Calculated properties

Within LDA, ZnN6 in C2 (-1.6% biaxial strain in the (001) plane) is found to have a theoretical band gap of 3.42 eV. Mo2Rh in Cmme was studied in HSE06, where its volume equals 14.9 Å³ per atom.